Formula  Space group  Case  Theory  Remark  Result
zinc-blende CdTe  -  +2.4% axial strain in the [110] direction  MACE-MPA-0 (machine-learned potential)  -  E_strain 2.100 meV atom⁻¹; uniaxial normal stress (compression negative) 0.762 GPa
ScGaAlN3  I4mm  +1.5% shear strain between [110] and [001]  PET-MAD-S 1.6 (machine-learned potential)  -  E_strain 1.378 meV atom⁻¹; shearing stress 2.983 GPa
L12 ZrIr3  Pm-3m, no. 221  -  PBE  -  elastic tensor component C44 201.4 GPa; ν (Hill average) 0.261; polycrystalline P-wave velocity 5.183 km/s; aggregate shear-wave velocity VS 2.946 km/s; elastic Debye temperature θD 389.9 K
B2 PdCu  Pm-3m, no. 221  -  r²SCAN  doubtful  DOS near EF (about ±0.2 eV) 0.587 states/eV per atom